orthorhombic ordered GaSb0.5As0.5 [Ima2, No. 46] by DFT-PBEsol => V/N 27.0 Å³ per atom